Computed values

Q: What does r2SCAN meta-GGA give for monoclinic Ca-Ga-Sn compound Ca2GaSn2 [C2/m, no. 12]?
A: The 450 nm reflectance is 59 %, the 550 nm reflectance is 50 %, the 633 nm reflectance is 52 % and the 650 nm reflectance is 52 %.